r²SCAN predicts that a (210)-oriented Ta2Ge surface (space group Pnma) (Ge termination above Ta) has an E_surf of 2.09 J m⁻².

r²SCAN gives a (10-1)-oriented Li3NbO4 surface (space group P2/c) (Li3NbO4 termination above Li3NbO4) an E_surf of 0.86 J m⁻².

r²SCAN gives a (001)-oriented Ho2Al surface (space group Pnma) (Ho termination above Al) an E_surf of 1.33 J m⁻².

r2SCAN+U predicts that a (010)-oriented Sr2VO(PO4)2 surface (space group Cc) (2 O termination above Sr and P) has an E_surf of 0.97 J m⁻².

r2SCAN+rVV10 predicts that a (010)-oriented Ba2SnS4 surface (space group Ama2) (a half-occupied layer of Ba termination above S) has an E_surf of 0.56 J m⁻².

r2SCAN+U gives a (010)-oriented CrVMoO7 surface (space group P-1) (O termination above CrO2) an E_surf of 0.38 J m⁻².

r2SCAN+rVV10 predicts that a (100)-oriented Bi2GeS4 surface (space group Pnma) (S termination above Ge) has an E_surf of 0.33 J m⁻².

r²SCAN gives the (001) surface of SmAgAs2 (space group P4/nmm) (ending in half a plane of As over Sm) an E_surf of 1.08 J m⁻².

r²SCAN predicts that a (101)-oriented NdRh2Ge2 surface (space group I4/mmm) (a half-occupied layer of Nd termination above Rh) has an E_surf of 1.62 J m⁻².

r2SCAN+U predicts that a (100)-oriented Cs2NaCoF6 surface (space group C2/m) (Cs termination above F) has an E_surf of 0.30 J m⁻².

r²SCAN gives a (010)-oriented orthorhombic LaLuO3 surface (a half-occupied layer of LaO termination above O) an E_surf of 1.73 J m⁻².

r2SCAN+U gives a (210)-oriented MgW2O6 surface (space group Pmn21) (O termination above O and W2O) an E_surf of 0.84 J m⁻².

r²SCAN gives a (011)-oriented NaNb3O8 surface (space group Ibam) (O termination above O) an E_surf of 0.86 J m⁻².

r2SCAN+U predicts that a (10-14)-oriented Ba3Mn2PtO9 surface (space group R-3m) (a half-occupied layer of Mn2O2 termination above 2 O) has an E_surf of 1.08 J m⁻².

r²SCAN gives a (001)-oriented HfVGe surface (space group P4/nmm) (Hf termination above Ge) an E_surf of 2.33 J m⁻².

r2SCAN+rVV10 gives a (10-3)-oriented NaInI4 surface (space group P21/c) (Na0.5I (out of NaInI4) termination above Na0.5InI3 (out of NaInI4) and NaInI4) an E_surf of 0.16 J m⁻².

r2SCAN+rVV10 predicts that a (001)-oriented Ba3SnP3 surface (space group P21/c) (Ba termination above Ba and Sn) has an E_surf of 0.70 J m⁻².

r²SCAN gives a (102)-oriented SrZnO2 surface (space group Pnma) (SrO termination above Sr) an E_surf of 1.17 J m⁻².

r²SCAN predicts that a (001)-oriented Ba8IrPt2Au surface (space group Cmmm) (a half-occupied layer of Ba2Au termination above Pt) has an E_surf of 0.53 J m⁻².

r2SCAN+rVV10 gives a (001)-oriented ordered Ca3As1.5P0.5 surface (space group P21/c) (a half-occupied layer of Ca2As2 termination above 2 Ca, AsP, 2 Ca and Ca2As2) an E_surf of 1.14 J m⁻².

r²SCAN gives the (101) surface of HfGeO4 (space group I41/a) (ending in O over Ge) an E_surf of 1.88 J m⁻².

r²SCAN predicts that a (011)-oriented TaCo2B surface (space group P21/c) (B termination above Co) has an E_surf of 3.02 J m⁻².

r²SCAN predicts that a (11-20)-oriented ordered Mg0.2Zn0.8S surface (space group P3m1) (MgZn4S5 termination above MgZn4S5) has an E_surf of 0.51 J m⁻².

r²SCAN predicts that a (112)-oriented orthorhombic Mo2NiB2 surface (B termination above Mo) has an E_surf of 3.09 J m⁻².